First-principles data

Calculations on a (311) slab of Y2CaO4 in #227 with r2SCAN meta-GGA yield a γ_surf of 1.37 J m-2.
With r2SCAN meta-GGA, we obtain for the (101) surface of Ho3AlC3 in Pmma (remark: perhaps lowered by a distortion) a γ_surf of 1.31 J m-2.
With r²SCAN+rVV10, we obtain for a (210) slab of CaLiAs in #62 a γ_surf of 0.92 J m-2.
With r2SCAN meta-GGA, we obtain for the (111) surface of Ca3LaH8 in Pm-3m a γ_surf of 0.50 J m-2.
Calculations on the (211) surface of BeZnSi2P4 in I-42m with r2SCAN meta-GGA yield a γ_surf of 1.16 J m-2.
With r²SCAN+rVV10, we obtain for a (110) slab of Al5Ni2Nd3 in #127 (without spin polarization) a γ_surf of 1.45 J m-2.
With DFT (PBEsol), we obtain for a (10-10) slab of Ti3GeN2 in #194 a γ_surf of 1.71 J m-2.
Calculations on a (100) slab of PdSbO4 in #109 with r²SCAN+rVV10 yield a γ_surf of 1.09 J m-2.
Calculations on a (102) slab of Cu4TlS3 in #123 with r2SCAN meta-GGA yield a γ_surf of 0.26 J m-2.
Calculations on a (011) slab of Ti5ON4 in #71 with r2SCAN meta-GGA yield a γ_surf of 1.59 J m-2.
With r2SCAN meta-GGA, we obtain for a (11-20) slab of CoFe4Th in #187 a γ_surf of 1.95 J m-2.
With r²SCAN+rVV10, we obtain for a (20-1) slab of SF6 in #12 a γ_surf of 0.11 J m-2.